Computed values

crystal, space group, system, method, calculated energy band gap [eV], experiment
MoWCoNi2Si4, C2, at 16 GPa, HSE, 0.00, -
carbonyl sulfide, No. 160, P = 3 GPa, HSE06+D3, 5.63, -
iron cobalt gallium germanide (Fe8Co4GaGe3), No. 215, -, GGA-PBEsol, 0.00, -
V-Sn compound V7Sn, No. 139, -, HSE, 0.00, -
Ga4AlBP4Sb2, Cm, on the lattice of Ga4AlBAs4Sb2, r²SCAN, 0.80, -
Zr-Cu-Ga compound Zr6CuGa2, No. 189, -, vdW-DF-cx, 0.00, -
thallium mercury tin sulfide (Tl2HgSnS4), No. 5, -, LDA, 1.23, -
AuS2Cl, No. 20, [100] axis strained uniaxially by -1%, r2SCAN+D3(BJ), 1.15, -
Mn5Ir, Amm2, -, LAK, 0.00, -
PdRh3Ni4As2P2, No. 38, -, HSE, 0.00, -
HfPd8, I4/mmm, "+3% uniaxial strain along [001], other dimensions held", r2SCAN-L, 0.00, -
niobium tungsten molybdenum selenide (NbWMoSe6), No. 8, -, HSE06+D3(BJ), 0.00, -
Li2ZnBr2I2, No. 1, "under uniaxial strain of +2% in the [010] direction, other dimensions fixed", HSE, 4.54, -
sodium indium fluoride (Na5InF8), No. 166, -, HSE12, 7.33, -
ordered Al4.5Ga1.5N, No. 164, -, r2SCAN+D3(BJ), 0.00, -
MgZn4S3Se2, I-4m2, on the lattice of CdZn4S3Se2, HSE, 3.12, -
Ca-Rh-Pt compound Ca2Rh3Pt, No. 166, -, PBEsol+SOC, 0.00, -
cubic lanthanum aluminate, No. 221, -, r²SCAN, 4.01, LaAlO3 (phase not stated): band gap 5.8 eV
URhP2, P4/nmm, -, HSE, 0.00, -
lithium lutetium niobium oxide (LiLu2NbO6), No. 14, -, HISS+SOC, 6.03, -
C6H18Cr2N12, No. 148, -, optB86b-vdW, 1.83, -
CaBiPO6, No. 149, -, WC, 1.54, -
Mg2Ga2O5, P63/mmc, on the lattice of Mg2In2O5, RS-DDH, 3.25, -
zinc-blende tungsten carbide, -, -, r²SCAN, 0.00, "WC (P-6m2): band gap 0 eV (a metal, no gap)"